According to PET-MAD, by classical dynamics, ZnSiO3 (space group Cmme) (element: Zn, temperature: 1200, vacancies: 2) (remark: perhaps an upper limit) has a log₁₀ of the zinc self-diffusion coefficient (or its upper limit) from molecular dynamics with a universal machine-learning potential at 1200 K with 2% of Zn sites vacant of -6.98 cm²/s.